Q: What does HSE06-D3(BJ)//r2SCAN+rVV10 give for the reaction O-H* + RuO4 → O-RuO3(OH)* at a full inhibitor layer of acetic acid (bound by AcOH + OH* → C2H3O2* + H2O; 3.4 per nm²), less one molecule per cell, on a-SiO2 with an OH site density of 4.1 sites/nm² (slab cell with a surface area of 1.45 nm²) (remark: not checked against measurements; one patch of a glass that a learned potential made; the slab has a lower form)?
A: The ΔE‡ relative to the separated reactants is 0.93 eV, the surface reaction barrier starting from the adsorbed state is 1.47 eV and the transition-state destabilization by the inhibitor (positive if raised), inhibited minus uninhibited surface at their respective best sites is 0.12 eV.

Task: estimate the rev-vdW-DF2//r2SCAN+rVV10 result for the reaction O-H* + AlMe2(OiPr) → O-AlMe(OiPr)* + CH4 (AlMe2(OiPr) = isopropoxodimethylaluminium) on a-Al2O3 with an OH site density of 7.2 sites/nm² (slab cell with a surface area of 1.11 nm²) (remark: r2SCAN+rVV10 missed its lab check on barriers; one patch of a glass that a learned potential made; the slab has a lower form).
Answer: ΔE‡ relative to the separated reactants -1.60 eV

Task: estimate the optB88-vdW//r2SCAN+rVV10 result for the reaction O-H* + Hf(NMe2)4 → O-Hf(NMe2)3* + HNMe2 (Hf(NMe2)4 = tetrakis(dimethylamido)hafnium) at a full inhibitor layer of bis(dimethylamino)dimethylsilane (bound by SiMe2(NMe2)2 + H* → SiC4H12N* + C2H7N; 2.3 per nm²), less one molecule per cell, on hydroxylated monoclinic ZrO2(-111), with 4.5 bridging OH per nm² (1.33 nm² cell) (remark: not checked against measurements).
Answer: ΔE‡ relative to the separated reactants -1.46 eV, surface reaction barrier starting from the adsorbed state 0.50 eV, transition-state destabilization by the inhibitor (positive if raised), inhibited minus uninhibited surface at their respective best sites 0.76 eV, E(adsorbed products) − E(separated reactants) -1.99 eV and ΔE_rxn (separated reactants → separated products) -2.43 eV

Task: estimate the rev-vdW-DF2//r2SCAN+rVV10 result for the reaction Mo(NMe2)4 → C8H23MoN4* + H* (by C-H scission; Mo(NMe2)4 = tetrakis(dimethylamido)molybdenum) at a full inhibitor layer of acetylacetone (enol) (bound by Hacac → C5H7O2* + ½ H2; 2.7 per nm²), less one molecule per cell, on clean W(110) surface (slab cell with a surface area of 1.48 nm²) (remark: not checked against measurements; an unconfirmed saddle).
Answer: ΔE‡ relative to the separated reactants -0.35 eV and transition-state destabilization by the inhibitor (positive if raised), inhibited minus uninhibited surface at their respective best sites 3.47 eV

Task: estimate the r2SCAN+rVV10 result for the reaction Ru(EtCp)2 → C14H17Ru* + H* (by C-H scission; Ru(EtCp)2 = bis(ethylcyclopentadienyl)ruthenium) at a full inhibitor layer of 3-hexyne (bound by hexyne → C6H9* + ½ H2; 2.7 per nm²), less one molecule per cell, on clean Cu(111) surface (slab cell with a surface area of 1.48 nm²) (remark: not checked against measurements; the inhibitors move aside, over an unknown barrier).
Answer: ΔE‡ relative to the separated reactants 0.63 eV, surface reaction barrier starting from the adsorbed state 1.67 eV, transition-state destabilization by the inhibitor (positive if raised), inhibited minus uninhibited surface at their respective best sites 0.67 eV and E(adsorbed products) − E(separated reactants) -0.44 eV

Task: estimate the rev-vdW-DF2 on r2SCAN+rVV10 geometries result for the reaction Si-O + HF → Si-F + H-O of one molecule with one Si-O bond in Si32P4O74 model of phosphosilicate glass with one phosphorus atom per eight silicon atoms (one site picked for a low-lying product, d(Si–O) = 1.63 Å, ∠Si–O–Si = 156°, attacked Si bound to 4 O, leaving O to 2 Si) (remark: barely checked against measurements; the glass is a bond-switching model; probably about 0.2 eV too low, to judge by coupled cluster on molecules).
Answer: energy of the activated complex relative to the free gas and the bare glass 1.12 eV and energy barrier relative to the most stable pre-reaction complex at the bond 1.00 eV

Task: estimate the HSE06-D3(BJ)//r2SCAN+rVV10 result for the reaction WF6 → WF5* + F* at a full inhibitor layer of acetic acid (bound by AcOH + NH2* → C2H3O2* + NH3; 4.3 per nm²), less one molecule per cell, on a-Si3N4 with an areal density of 4.3 per nm² for NH2 and 4.3 per nm² for NH (slab cell with a surface area of 1.16 nm²) (remark: not checked against measurements; its edge-sharing tetrahedra may be unusually reactive; one patch of a glass that a learned potential made; the slab has a lower form).
Answer: ΔE‡ relative to the separated reactants -0.11 eV, surface reaction barrier starting from the adsorbed state 0.59 eV, transition-state destabilization by the inhibitor (positive if raised), inhibited minus uninhibited surface at their respective best sites 0.39 eV and E(adsorbed products) − E(separated reactants) -1.02 eV

Q: What does optB88-vdW//r2SCAN+rVV10 give for the reaction O-[C5H13O2Si]* + Hf(OtBu)4 → O-Hf(OtBu)3* + [C5H13O2Si]OtBu* (Hf(OtBu)4 = tetrakis(tert-butoxo)hafnium) at a full inhibitor layer of trimethoxy(propyl)silane (bound by Si(nPr)(OMe)3 + H* → SiC5H13O2* + CH4O; 2.5 per nm²), less one molecule per cell, on a-HfO2 with an OH site density of 6.7 sites/nm² (slab cell with a surface area of 1.19 nm²) (remark: not checked against measurements; an unconfirmed saddle; one patch of a glass that a learned potential made)?
A: The ΔE‡ relative to the separated reactants is 0.46 eV.

Task: estimate the rev-vdW-DF2//r2SCAN+rVV10 result for the reaction [C6H15O3Si]* + HfCl4 → Cl* + [C6H15O3Si]HfCl3* at a full inhibitor layer of trimethoxy(propyl)silane (bound by Si(nPr)(OMe)3 → SiC6H15O3* + ½ H2; 1.9 per nm²) on bare Ru(0001) (1.57 nm² cell) (remark: not checked against measurements; from a constrained structure, not a true saddle).
Answer: ΔE‡ relative to the separated reactants -0.21 eV and surface reaction barrier starting from the adsorbed state 0.55 eV

Q: What does HSE06-D3(BJ)//r2SCAN+rVV10 give for the reaction Ru(dmpd)2 → Ru(dmpd)* + dmpd* (Ru(dmpd)2 = bis(2,4-dimethylpentadienyl)ruthenium) on amorphous MoO3 with 4.1 × 10¹⁴ OH/cm² (model of Mo native oxide) (slab cell with a surface area of 1.46 nm²) (remark: r2SCAN+rVV10 missed its lab check on barriers; from a constrained structure, not a true saddle; one patch of a glass that a learned potential made)?
A: The ΔE‡ relative to the separated reactants is 0.92 eV.

Task: estimate the PBE0-D3(BJ) on r2SCAN+rVV10 geometries result for the reaction Si-O + HBr → Si-Br + H-O of one molecule with one Si-O bond in porous organosilicate glass (SiCOH) with two methyl groups to three Si (modelled as Si27C18O45H54) (mean over 3 typical bonds) (remark: barely checked against measurements; the glass is a bond-switching model; probably about 0.2 eV too low, to judge by coupled cluster on molecules).
Answer: energy of the activated complex relative to the free gas and the bare glass 1.16 eV and energy barrier relative to the most stable pre-reaction complex at the bond 1.54 eV

Q: What does r2SCAN+rVV10 give for the reaction [C4H9O3P]H* + MoCl5 → [C4H9O3P]MoCl4* + HCl at a full inhibitor layer of butylphosphonic acid (bound by BuPO3H2 + H* → PC4H10O3* + H2; 5.1 per nm²) on silicon (100) surface, 2×1 dimer reconstruction, with one hydrogen atom on each dimer atom (slab cell with a surface area of 1.18 nm²) (remark: not checked against measurements; from a constrained structure, not a true saddle; its electronic state is in doubt; the true top may be higher)?
A: The ΔE‡ relative to the separated reactants is 1.58 eV and the surface reaction barrier starting from the adsorbed state is 2.21 eV.